crystal	space group	theory	remark	B/G	longitudinal sound velocity [km s⁻¹]	v_t [km s⁻¹]	v_m [km s⁻¹]	Θ_D [K]	κ_L,min [W/(m K)]
C6H6Cl2FeN2S2	C2/c	r²SCAN+rVV10	-	2.77	3.67	1.81	2.04	263	0.76
SnAlBa	#187	DFT (r2SCAN)	metallic, and in good metals electrons carry most of the heat	1.44	4.07	2.45	2.71	252	0.49